Simulation summary

| Crystal | System | Theory | Remark | Result |
|---|---|---|---|---|
| gold interstitial in amorphous TiSi | starting positions at the largest voids, after relaxation, mean over sites | RPBE on r2SCAN geometries | the same calculation in r2SCAN missed its lab check; a learned potential made the glass; single hops understate the barrier to diffusion | energy barrier of the most facile single hop 0.88 eV; formation energy of the saddle-point configuration of the lowest-barrier hop, with μ_Au = E(bulk Au) 1.37 eV |
| lithium interstitial in amorphous Ta36Si14N50 | starting positions at the largest voids, after relaxation, mean over sites | RPBE on r2SCAN geometries | the same calculation in r2SCAN missed its lab check; a learned potential made the glass; the glass settled further at some sites; other atoms move most in some hops; single hops understate the barrier to diffusion | energy barrier of the most facile single hop 1.41 eV; formation energy of the saddle-point configuration of the lowest-barrier hop, with μ_Li = E(bulk Li) 0.46 eV |
| an extra Ti atom in amorphous Ta75Si25 | relaxed from the largest voids, mean over sites | RPBE on r2SCAN geometries | the same calculation in r2SCAN missed its lab check; a learned potential made the glass; single hops understate the barrier to diffusion | energy barrier of the most facile single hop 1.13 eV; formation energy of the saddle-point configuration of the lowest-barrier hop, with μ_Ti = E(bulk Ti) 2.14 eV |
| an extra Mo atom in amorphous Ru70Ta30 | relaxed from the largest voids, mean over sites | PBEsol on r2SCAN geometries | the same calculation in r2SCAN missed its lab check; a learned potential made the glass; a lower path may be missing; single hops understate the barrier to diffusion | energy barrier of the most facile single hop 2.03 eV |
| yttrium interstitial in amorphous Ru50Ta50 | starting positions at the largest voids, after relaxation, mean over sites | RPBE on r2SCAN geometries | the same calculation in r2SCAN missed its lab check; a learned potential made the glass; single hops understate the barrier to diffusion | energy barrier of the most facile single hop 1.82 eV |
| tin interstitial in amorphous W2N | starting positions at the largest voids, after relaxation, mean over sites | RPBE on r2SCAN geometries | the same calculation in r2SCAN missed its lab check; a learned potential made the glass; a lower path may be missing; the glass settled further at some sites; single hops understate the barrier to diffusion | energy barrier of the most facile single hop 2.79 eV; formation energy of the saddle-point configuration of the lowest-barrier hop, with μ_Sn = E(bulk Sn) 3.78 eV |
| zirconium interstitial in amorphous Ta4N5 | starting positions at the largest voids, after relaxation, mean over sites | RPBE on r2SCAN geometries | the same calculation in r2SCAN missed its lab check; a learned potential made the glass; other atoms move most in some hops; the glass settled further at some sites; some hops end in hardly any well; single hops understate the barrier to diffusion | energy barrier of the most facile single hop 1.80 eV; formation energy of the saddle-point configuration of the lowest-barrier hop, with μ_Zr = E(bulk Zr) 0.82 eV |
| germanium interstitial in amorphous WN | starting positions at the largest voids, after relaxation, mean over sites | PBEsol on r2SCAN geometries | the same calculation in r2SCAN missed its lab check; a learned potential made the glass; some hops end in hardly any well; single hops understate the barrier to diffusion | energy barrier of the most facile single hop 1.59 eV; formation energy of the saddle-point configuration of the lowest-barrier hop, with μ_Ge = E(bulk Ge) 2.44 eV |
| silver interstitial in amorphous Ru70Ta30 | starting positions at the largest voids, after relaxation, mean over sites | RPBE on r2SCAN geometries | the same calculation in r2SCAN missed its lab check; a learned potential made the glass; single hops understate the barrier to diffusion | energy barrier of the most facile single hop 1.67 eV |
| aluminum interstitial in amorphous Ru50Zr50 | starting positions at the largest voids, after relaxation, mean over sites | RPBE on r2SCAN geometries | the same calculation in r2SCAN missed its lab check; a learned potential made the glass; single hops understate the barrier to diffusion | energy barrier of the most facile single hop 1.04 eV |
| an extra Y atom in amorphous Ta36Si14N50 | relaxed from the largest voids, mean over sites | PBEsol on r2SCAN geometries | the same calculation in r2SCAN missed its lab check; a learned potential made the glass; the glass settled further at some sites; other atoms move most in some hops; single hops understate the barrier to diffusion | energy barrier of the most facile single hop 2.58 eV; formation energy of the saddle-point configuration of the lowest-barrier hop, with μ_Y = E(bulk Y) 0.10 eV |
| molybdenum interstitial in amorphous Ru37Ta37N26 | starting positions at the largest voids, after relaxation, mean over sites | r2SCAN meta-GGA | this method missed its lab check; a learned potential made the glass; single hops understate the barrier to diffusion | energy barrier of the most facile single hop 1.29 eV; formation energy of the saddle-point configuration of the lowest-barrier hop, with μ_Mo = E(bulk Mo) 2.60 eV |